Simulation summary

atomic carbon occupying a subsurface interstice of aluminum/ruthenium-terminated RuAl(110), C: 1.3 at./nm², strongest-binding site ≤ 2.15 Å deep by RPBE on rescaled rev-vdW-DF2 geometries (remark: the same calculation in rev-vdW-DF2 missed its lab check on pure metals) → absorption energy (C taken from gaseous CH4 minus 2 H2, negative if exothermic) 2.30 eV, energy relative to C on the surface 0.79 eV
N on Si's site with added H near the interface of HfO2 on Si(001), 8.2 Å into the Si from interface 2, the lower (001) face of Si against HfO2 by HSE06 hybrid DFT (remark: one site in one model; one charge is only metastable; this method missed its lab check) → transition level above valence band of Si (+2/+1) -0.30 eV
(2×1)-reconstructed Si(100) carrying one F on every dimer atom, etch step (*Si)2SiF2 + Cl(g) → (*Si)SiClF2 + *Si• (Cl• breaking the Si-Si back bond; once the site has reacted with 1 F2), A = 1.18 nm² per surface cell by HSE06-D3(BJ)//r²SCAN+rVV10 (remark: not checked against measurements; the path was followed in a higher electronic state; without the halogen atom's spin-orbit coupling) → reaction energy (from the separated reactants to the product) -2.03 eV
Br loss from adsorbed ScBr3 to give ScBr2* and Br* on Al/Sc-terminated Al3Sc(111) with 16.4 atoms/nm² of predeposited Al, lateral cell area: 1.16 nm² by r²SCAN+rVV10//rev-vdW-DF2 (remark: the same calculation in rev-vdW-DF2 missed its lab check on clean surfaces' barriers; the barrier may be too high, as the path starts above the reactants' lowest state) → energy of the transition state relative to the gas-phase reactant -1.96 eV, energy of the transition state less that on the clean surface, both relative to the gas 0.54 eV
indium aluminum phosphide InAlP2 (P-4m2), Zn interstitial by r2SCAN meta-GGA → Bader charge of the Zn atom (defect charge +2) 0.69 e, Bader charge of the Zn atom (defect charge +1) 0.49 e, Bader charge of the Zn atom (defect charge 0) -0.05 e
amorphous indium gallium zinc oxide with an atomic ratio of In:Ga:Zn = 3:2:1, Ga atom (bonded to 4 O; 2.52 Å from the defect) at interstitial H (charge -1; as a hydroxyl; nearest metals Ga at 2.5 Å, In at 2.6 Å, Zn at 2.6 Å, Zn at 3.0 Å and In at 3.1 Å) by r2SCAN meta-GGA (remark: not checked against measurements; a learned potential made the glass; it may ionize in a larger cell; metals trap two of the electrons, and in HSE06 such forms are almost never as stable as charge +1; includes a lasting rearrangement of the glass; without the cell's charged background, about 0.2 eV higher per unit of positive charge; with the core hole its sign may differ) → initial-state Ga 1s binding-energy shift (relative to its element's mean in the defect-free film) 0.17 eV, initial-state Ga 1s binding-energy shift (relative to the same atom without the defect) -0.17 eV
α-quartz GeO2, complex of Ge-site Al and Ge-site Si, charge 0, spin 1/2, about C1 symmetry, nucleus: Ge with 4 O at 1.72 to 1.75 Å, 3.96 Å from the atom with the most spin by DD-PBE0 on HSE06 geometries (remark: HSE06, which gave the structure, may spread the hole too far) → quadrupole coupling eQVzz/h of ⁷³Ge 19.1 MHz, net spin on the atom (in its Voronoi cell) -0.001 electrons
16-formula-unit rock-salt MgO supercell with 1 Ti_Mg and 1 V_Mg, most stable configuration found, fully relaxed (zero stress), space group I4/mmm, a ≤ b ≤ c in pseudocubic setting, single domain, clamped, 0 K by r²SCAN+rVV10 with PBEsol's Born charges and ε∞ (remark: not checked against measurements; r2SCAN+rVV10 misses the rise in permittivity seen in real (Be,Mg)O films) → permittivity between fields of ±1 MV/cm (along b) 12.9, polarization induced by 1 MV/cm (along b) 1.06 μC/cm², energy density stored at 1 MV/cm (along b) 0.53 J/cm³
monoclinic HfO2 (P21/c), La on Hf's site next to Sn on Hf's site, charge 0, spin 1/2, about C1 symmetry, nucleus: O with 1 Sn at 2.00 Å, 1 Hf at 2.09 Å, 1 O at 2.14 Å and 1 La at 2.41 Å, 2.14 Å from the atom with the most spin by HSE06 hybrid DFT → isotropic ¹⁷O hyperfine coupling a -54.4 MHz, axial ¹⁷O hyperfine coupling b (A∥ = a + 2b) -61.8 MHz, quadrupole coupling eQVzz/h of ¹⁷O 6.03 MHz, field-gradient asymmetry η 0.61, net spin on the atom (in its Voronoi cell) 0.370 electrons, net s spin on the atom (in its PAW sphere) 0.009 electrons
tetragonal SrTiO3 (I4/mcm), Co on Ti's site, charge 0, spin 1/2, about C1 symmetry by HSE06 hybrid DFT (remark: some of the distortion may be the host's own) → net spin on all the Co atoms 1.01 electrons, net spin on all the O atoms -0.01 electrons, net spin on all the Sr atoms 0.01 electrons, net spin on all the Ti atoms -0.01 electrons
fivefold site of GaF3(01-12), reaction Ga(OH)3* → Ga vacancy + Ga(OH)3(g) at a top Ga atom (originally bonded to 5 F), A = 2.01 nm² per surface cell by RPBE//r²SCAN+rVV10 (remark: not checked against measurements) → desorption energy of the etch product 2.82 eV
hydroxylated wurtzite ZnO(0001), with 5.6 bridging OH per nm², surface O atom (bonded to 2 H and Zn; donating an H bond to Cl, donating an H bond to O; 0.6 Å above the adsorbate-free surface's top heavy atom) beside reacted HCl (split into Cl (on Zn) and H (on O)), coverage 0.92 per nm² by r²SCAN ΔSCF on r²SCAN+rVV10 geometries (remark: its lab check passed, but had no case like this; the slab has an unscreened polarization field; other products may be lower) → final-state (screening) part of the O 1s shift (relative to the substrate's own line) 1.81 eV
bond-breaking step that turns adsorbed SiHCl2 into adsorbed SiHCl plus chlorine adatom on Si/Ti-terminated Ti5Si3(0001) by RPBE//rev-vdW-DF2 (remark: the program warned about an electronic state; no saddle was found on the path) → energy of the proposed path's top above the adsorbed reactant 0.24 eV
a-La2Si2O7, reaction Si-O + HBr → Si-Br + H-O of one molecule with one Si-O bond, for a representative 1.63 Å bond between the Si under attack (bound to 4 O) and the leaving-group O (bound to 1 Si and 2 La, at 103° and 134° to the bond) by r²SCAN+rVV10 (remark: this method missed its lab check on reaction energies; a learned potential made the glass; other bonds change too; the search is unsure in glasses with a metal; the molecule splits at another bond first) → free energy of reaction (each gas at 1 bar, 25 °C) 1.44 eV, free energy of reaction (each gas at 1 bar, 400 °C) 2.01 eV, free energy of reaction (each gas at 1 bar, 900 °C) 2.72 eV
wurtzite AlN, complex of Al-site Li and a missing N atom, charge +1, atom: N with 3 Al at 1.81 to 1.84 Å and 1 Li at 1.92 Å, 1.9 Å from the defect by PBEsol ΔSCF on r²SCAN geometries (remark: such values missed their lab check) → core-level N 1s binding-energy shift (relative to the perfect crystal) -0.79 eV
oxidation of edge-site Si(OH)-H at its Si-H bond on a Si₁₀ cage cluster capped with H (a model of the silicon (100) surface) by H2O2 in the presence of HF in water, +3 explicit H2O, [etchant] = 1 mol/L, preassociated, alternative to the lowest path, single-step oxidation by ωB97M-V/SMD//B3LYP-D4 (remark: this method missed its lab check; probably too high, as this functional overestimates saddles with a long O-O bond) → Gibbs energy barrier at 25 °C (largest rise from the reactants or any minimum reached first) 139.3 kJ/mol